With HSE, we obtain for a substitutional tin impurity at the gallium site complexed with an oxygen interstitial in InGaZnO₄ (space group P2/m) (Ga and Zn ordered in rows, charge 0, spin 1/2, about C1 symmetry, nucleus: In with 6 O at 2.14 to 2.22 Å, 4.04 Å from the atom with the most spin) (remark: this charge is never the stable one; the isotropic part lacks core polarization) an isotropic ¹¹⁵In hyperfine coupling a of -20.1 MHz and an axial ¹¹⁵In hyperfine coupling b (A∥ = a + 2b) of 1.50 MHz.
With DD-PBE0 on HSE06 geometries, we obtain for Si on In's site next to interstitial O in bixbyite In2O3 (space group Ia-3) (charge 0, spin 1/2, on the In site with 6 O at a mean 2.19 Å, about C1 symmetry, nucleus: In with 7 O at 2.09 to 2.47 Å, 2.09 Å from the atom with the most spin) (remark: this charge is never the stable one; the isotropic part lacks core polarization) an isotropic ¹¹⁵In hyperfine coupling a of -82.3 MHz and an axial ¹¹⁵In hyperfine coupling b (A∥ = a + 2b) of -1.68 MHz.
Calculations on a vacant indium site in InP (charge 0, spin 1/2, about Cs symmetry, nucleus: In with 4 P at 2.56 to 2.57 Å, 4.36 Å from the atom with the most spin, mean of 2 alike) with PBEsol on HSE06 geometries (remark: a lower, rearranged state exists; the state is in doubt; the isotropic part lacks core polarization) yield an isotropic ¹¹⁵In hyperfine coupling a of 231 MHz and an axial ¹¹⁵In hyperfine coupling b (A∥ = a + 2b) of 6.11 MHz.
With DD-PBE0 on HSE06 geometries, we obtain for substitutional indium complexed with a silicon interstitial in Si (charge 0, spin 1/2, about Cs symmetry, nucleus: In with 5 Si at 2.44 to 2.79 Å, part of the defect, 2.52 Å from the atom with the most spin) (remark: probably depends on the cell's size; the isotropic part lacks core polarization) an isotropic ¹¹⁵In hyperfine coupling a of 30.1 MHz and an axial ¹¹⁵In hyperfine coupling b (A∥ = a + 2b) of 15.1 MHz.